Calculated properties

## tetragonal Hf2ZrO6 (I4/m, no. 87)
r2SCAN0 results
remark: without LO-TO splitting
top zone-centre optical mode: 783 cm⁻¹

## tetragonal Ta2VO6 (P42/mnm, no. 136)
r2SCAN results
remark: without LO-TO splitting
top zone-centre optical mode: 831 cm⁻¹